First-principles data

Compound, Symmetry, Case, Method, Remark, net spin magnetic moment per cell [Bohr magnetons], max. atomic spin moment ms [Bohr magnetons]
Sr2NiWO6, I4/m, "N substituting for O (6-fold site), 16.7% N", r2SCAN, -, 1, 0.960
AlGaN2, "P3m1, no. 156", "neutral aluminum vacancy (site 2 of 2), 32-atom supercell", r2SCAN, -, 3, 0.538
CuCr4AlTe8, "I-4m2, no. 119", "antimony on the tellurium site (next to 1 Al and 3 Cr), 1 in every 16 substituted", PBE, "doubtful: the moment doesn't fit the electron count, so bands are partly filled on this k-mesh", 23.34, 2.971
Ge3Si3N8, "Pm, no. 6", "carbon on the nitrogen site (site 1 of 8), doped with 6.25% carbon", PBE+D3, -, 1, 0.553
KAgTe, "P4/nmm, no. 129", "neutral antisite tellurium on the silver sublattice, 24-atom supercell", r2SCAN, doubtful, 0.333, 0.070
θ-alumina, -, "zinc on the aluminum site (4-fold site), 1 in every 16 substituted", PBE, -, 1, 0.144
sodium ferrite, "C2/m, no. 12", "nickel on the iron site, 1 in every 8 substituted", r2SCAN, "doubtful: the moment doesn't fit the electron count, so bands are partly filled on this k-mesh", 3.622, 3.979
GdYSb2, "R-3m, no. 166", "zirconium on the gadolinium site, 1 in every 7 substituted", PBE, -, 41.83, 6.948
Ti3SiO8, P-4m2, "H substituting for O (next to 2 Ti), 1 in 16", PBE, -, 1.001, 0.250
InCu7O4, "P2/m, no. 10", "neutral copper vacancy (site 4 of 4), 24-atom supercell", PBE+U+D3(BJ), doubtful, 0.131, 0.017
manganese sulfide, "I-4m2, no. 119", "neutral interstitial sulfur, 32-atom supercell", PBE, -, 0.001, 4.087
wurtzite indium antimonide, "P6_3mc, no. 186", "lead on the indium site, doped with 5.56% lead", PBEsol0, -, 3, 0.085
MgZn4O5, "Cm, no. 8", "nitrogen on the oxygen site (site 5 of 5), doped with 6.67% nitrogen", PBEsol, -, 1, 0.299
VCoNiSi3, "R3m, no. 160", "manganese on the vanadium site, 1 in every 4 substituted", PBEsol, "doubtful: the moment doesn't fit the electron count, so bands are partly filled on this k-mesh", 2.904, 2.920
SnSi4C5, R3m, "neutral Sn vacancy, 40-atom cell", PW91, "doubtful: the moment doesn't fit the electron count, so bands are partly filled on this k-mesh", 1.114, 0.220
Ga2TeSe, "P3m1, no. 156", "neutral gallium vacancy (site 3 of 4), 32-atom supercell", PBE+D3(BJ), doubtful, 0.294, 0.068
WMoO6, "P4mm, no. 99", "nitrogen on the oxygen site (next to 1 W), doped with 16.7% nitrogen", PBE, -, 1, 0.439
GeSi2N4, "Cc, no. 9", "neutral nitrogen vacancy (site 1 of 4), 28-atom supercell", PBE, -, 1, 0.137
GeBrI, P3m1, "neutral I vacancy, 27-atom cell", LDA, doubtful, 0.253, 0.014
WMoSe2Te2, "P-6m2, no. 187", "bismuth on the tellurium site, 12.5% Bi doping, +1.2% biaxial strain in the (0001) plane", vdW-DF-C09, doubtful, 0.388, 0.057
Ga5AlN6, "P3m1, no. 156", "silicon on the nitrogen site (site 6 of 6), doped with 5.56% silicon", LDA, "doubtful: the moment doesn't fit the electron count, so bands are partly filled on this k-mesh", 0.750, 0.138
Sr2RuHfO6, "I4/m, no. 87", "fluorine on the oxygen site (4-fold site), doped with 8.33% fluorine", LDA, -, 2.95, 1.115
YSc2In2N5, Imm2, "C substituting for N (site 1 of 5), 1 in 15", LDA, "doubtful: the moment doesn't fit the electron count, so bands are partly filled on this k-mesh", 0.826, 0.219
SnSiGe2, "P3m1, no. 156", "arsenic on the germanium site (next to 4 Si), 1 in every 16 substituted", LDA, "doubtful: the moment doesn't fit the electron count, so bands are partly filled on this k-mesh", 0.646, 0.098